Ga incorporated on the Ge sublattice (9-fold site) in tetragonal Ge5SiTa10 (I422) (doped with 5% gallium) was studied in BEEF-vdW, where its DOS within ~0.4 eV of EF equals 0.380 states/eV per atom. tetragonal Pd12Ti3Y (P4/mmm) was studied in optB88-vdW, where its DOS within ~0.4 eV of EF equals 0.270 states/eV per atom. Within r²SCAN, orthorhombic S3ScU (Cmcm) is found to have a DOS within ~0.4 eV of EF of 0.391 states/eV per atom, a spin polarisation in the vicinity of the Fermi level of 74.28 % and a max. atomic spin moment ms of 2.456 μ_B. Within LDA, tetragonal Al4Ca2CuPt3 (P-4m2) is found to have a DOS within ~0.4 eV of EF of 0.507 states/eV per atom. Within HSE06, Cu substituting for Ti in Ti2Ag (I4/mmm) (1 in 18) is found to have a DOS within ~0.4 eV of EF of 0.446 states/eV per atom. Hf incorporated on the Ni sublattice in tetragonal nickel(II) aluminate (NiAl2O4) (I4_1/amd) (1 in every 4 substituted) was studied in PBEsol, where its DOS within ~0.4 eV of EF equals 0.285 states/eV per atom, its spin polarisation in the vicinity of the Fermi level equals -99.61 %, its total spin moment ms of the cell equals 4 μ_B and its max. atomic spin moment ms equals 1.218 μ_B. Within PBEsol, Al incorporated on the Ga sublattice in monoclinic GaPt4Zn3 (C2/m) (1 in every 4 substituted) is found to have a DOS within ~0.4 eV of EF of 0.217 states/eV per atom. rhombohedral C3NNb6 (R3) was studied in PBEsol, where its DOS within ~0.4 eV of EF equals 0.440 states/eV per atom.